Simulation summary

With PET-MAD-S 1.6 (machine-learned potential), we obtain for In₅PBiSb₃ (space group #160) a G_VRH of 21.20 GPa, a Young's modulus (Voigt–Reuss–Hill average) of 54.82 GPa, a C11 of 75.79 GPa, a C12 of 29.16 GPa, a C13 of 26.12 GPa and a C33 of 83.32 GPa.

Calculations on RbAsF₆ (space group #148) (same cell size and shape as KAsF₆) with GGA-PBE yield a G_VRH of 8.69 GPa, a Young's modulus (Voigt–Reuss–Hill average) of 22.64 GPa, a C11 of 31.84 GPa, a C12 of 11.21 GPa and a C13 of 9.07 GPa.

Calculations on ordered In₀.₅Sc₀.₅N (space group #156) (same cell size and shape as InAlN₂) with PET-MAD-S 1.6 (machine-learned potential) yield a G_VRH of 30.93 GPa, a Young's modulus (Voigt–Reuss–Hill average) of 89.15 GPa, a C11 of 313.9 GPa, a C12 of 232.7 GPa, a C13 of 224.6 GPa and a C33 of 284.0 GPa.

With BLYP, we obtain for In₂GaP₂As (space group #156) a G_VRH of 30.26 GPa, a Young's modulus (Voigt–Reuss–Hill average) of 74.85 GPa, a C11 of 90.61 GPa, a C12 of 27.28 GPa, a C13 of 21.77 GPa and a C33 of 103.9 GPa.

With PET-MAD-S 1.6 (machine-learned potential), we obtain for cryolite-type Na₃YF₆ a G_VRH of 20.24 GPa, a Young's modulus (Voigt–Reuss–Hill average) of 51.91 GPa, a Poisson's ratio (Voigt–Reuss–Hill average) of 0.282, a longitudinal wave velocity of the polycrystalline aggregate of 4.555 km s⁻¹, a S-wave velocity of the polycrystalline material of 2.509 km s⁻¹ and a ΘD (elastic) of 345.1 K.

With Stillinger-Weber (force field), we obtain for Cd₂HgZnS₄ (space group #156) (P3m1 ordering, 30% unlike pairs) a G_VRH of 35.33 GPa, a Young's modulus (Voigt–Reuss–Hill average) of 91.22 GPa, a C11 of 124.5 GPa, a C12 of 48.61 GPa, a C13 of 45.36 GPa and a C33 of 127.5 GPa.

Calculations on PbTiCl₆ (space group #146) with PET-OMat-S+D3(BJ) (machine-learned potential) yield a G_VRH of 5.79 GPa, a Young's modulus (Voigt–Reuss–Hill average) of 15.19 GPa, a C11 of 25.73 GPa, a C12 of 16.14 GPa, a C13 of 5.67 GPa and a C33 of 19.63 GPa.

Calculations on InLiO (space group #123) with SevenNet-0 (machine-learned potential) yield a G_VRH of 28.71 GPa, a Young's modulus (Voigt–Reuss–Hill average) of 74.51 GPa, a C11 of 127.4 GPa, a C12 of 33.14 GPa, a C13 of 1.80 GPa and a C33 of 233.5 GPa.

Calculations on RuCo3Si8 (space group C2/m) with PET-OMat-S (machine-learned potential) yield a G_VRH of 48.70 GPa and a Young's modulus (Voigt–Reuss–Hill average) of 132.4 GPa.

Calculations on SnS2 (space group Pa-3) with GGA-PBE (remark: doubtful) yield a G_VRH of 21.01 GPa, a Young's modulus (Voigt–Reuss–Hill average) of 57.42 GPa, a C11 of 89.20 GPa, a C12 of 63.16 GPa, a C44 of 28.94 GPa and a Poisson's ratio (Voigt–Reuss–Hill average) of 0.367.

Calculations on Y₂AgO₄ (space group #139) with MACE-MPA-0 (machine-learned potential) yield a G_VRH of 42.70 GPa, a Young's modulus (Voigt–Reuss–Hill average) of 116.7 GPa, a C11 of 320.2 GPa, a C12 of 147.6 GPa, a C13 of 49.62 GPa and a C33 of 228.5 GPa.

With PET-OMat-S (machine-learned potential), we obtain for GaB₃Sb₄ (space group #38) a G_VRH of 48.65 GPa, a Young's modulus (Voigt–Reuss–Hill average) of 120.0 GPa, a Poisson's ratio (Voigt–Reuss–Hill average) of 0.233, a HV (empirical estimate) of 7.347 GPa, a longitudinal wave velocity of the polycrystalline aggregate of 4.913 km s⁻¹ and a S-wave velocity of the polycrystalline material of 2.898 km s⁻¹.